Task: estimate the PET-OMat-S (machine-learned potential) result for ReFeCo in P3m1.
Answer: single-crystal elastic constant C44 67.64 GPa, Voigt-Reuss-Hill Poisson ratio ν<sub>VRH</sub> 0.336, polycrystalline longitudinal elastic wave velocity v<sub>l</sub> 4.520 km s⁻¹, transverse acoustic velocity v<sub>T</sub> in polycrystalline form 2.245 km s⁻¹ and Debye characteristic temperature from elastic data 321.6 K

Q: What does PET-OMat-S+D3(BJ) (machine-learned potential) give for Cs<sub>2</sub>CdCl<sub>2</sub>Br<sub>2</sub> in I4/mmm?
A: The mean atomic volume is 36 Å³ per atom.

Task: estimate the HSE06 hybrid DFT result for Be<sub>2</sub>AgGaSe<sub>4</sub> in I-42m.
Answer: mean atomic volume 21 Å³ per atom

Q: What does r2SCAN meta-GGA give for CaNi<sub>3</sub>Al<sub>2</sub> in P6/mmm?
A: The lattice parameter a is 5.239 Å, the c is 3.757 Å, the volumetric mass density is 5.022 g/cm³, the average nearest-neighbor distance is 2.514 Å, the minimum first-shell distance around Ni is 2.412 Å and the maximum distance from Ni to its first-shell neighbors is 2.620 Å.